Calculated properties

Calculations on the (100) surface of BaSrF4 (space group P4/nmm) (4.2 Å film) with r²SCAN yield an E_vac − E_CBM of 0.6 eV.
With LAK, we obtain for the (110) surface of Cd3SSe2 (space group Cmc21) (12.7 Å film) an ionization potential of 6.2 eV.
With PET-MAD-S 1.6+D3(BJ) (machine-learned potential), we obtain for As1 F1 Mo1 (space group R3m) a frequency of the lowest Γ-point optical mode (negative values denote imaginary frequencies) of 183.5 1/cm.
Calculations on Bi2 Ga1 O6 Sc1 (space group R3) with PBE yield a speed of sound (shear waves, polycrystal) of 2.317 km/s and a θ_D^el of 325.1 K.
Calculations on titanium monosilicide (space group Cmmm) with WC yield a density of states within about 0.4 eV of the Fermi energy of 0.606 states/eV per atom.
With rSCAN, we obtain for a neutral Al vacancy defect (site 3 of 4) in Al4 Ta1 Ti1 (space group Amm2) (36-atom cell) a density of states within about 0.4 eV of the Fermi energy of 0.405 states/eV per atom.
Calculations on the (1 0 0) surface of C4 Ru1 Sc3 (space group Immm) (4.9 Å film) with PBEsol yield a density of states within about 0.2 eV of the Fermi energy of 0.749 states/eV per atom.
Calculations on ordered In0.5Ga1.5NAs (space group Fmm2) with PBEsol yield a density of states within about 0.4 eV of the Fermi energy of 0.152 states/eV per atom and a ΔH_mix relative to Ga2NAs (P-4m2) and In2NAs (P-4m2) of 2.248 meV per atom.